First-principles data

Task: estimate the r²SCAN result for GaN3Sc2 (space group P6_3/mmc).
Answer: calculated bandgap 1.90 eV

Q: What does PBEsol+DMFT at 600 K with U = 4.5 eV and J = 0.4 eV, paramagnetic give for Na4RuO4 (space group I4/m) (u: 4.5, j: 0.4, double counting: following, bands: pbesol, kelvin: 600)?
A: The paramagnetic DMFT band gap is 0.0 eV, the DMFT long-time local moment along one axis in the paramagnetic state, maximum over sites is 1.44 Bohr magnetons and the maximum DMFT instantaneous local moment √⟨m_z²⟩ is 1.94 Bohr magnetons.

Task: estimate the HSE06 result for NaOH·H2O (space group C2/m).
Answer: calculated direct band gap 5.92 eV

Task: estimate the r²SCAN result for Fe5P3Sr(010) surface (space group Cmcm).
Answer: WF 3.32 eV

Q: What does r²SCAN give for As2BaHg2O8(010) surface (space group P2_1/c)?
A: The surface formation energy is 0.31 J/m2.

Task: estimate the r²SCAN result for BLa7 (space group Pmm2) (remark: the magnetic order is undecided).
Answer: magnetic moment per atom 0.01 μB/atom

Q: What does GGA-PBEsol give for Co3Si (space group Cmcm)?
A: The modulus of rigidity (G) is 129 GPa and the modulus of elasticity is 330 GPa.

Task: estimate the r²SCAN result for CsCl-type FeV.
Answer: site magnetic moment (max.) 2.46 Bohr magnetons, saturation magnetization 0.37 T and abs((N_↑ − N_↓)/(N_↑ + N_↓)) at EF 33 %
Experiment gives FeV (Pm-3m) an ordered moment of 0.91 μB (for Fe, ordered alloy, average Fe moment) and a saturation moment per atom of 0.49 μB (CuZn type, 0 K, ordered state).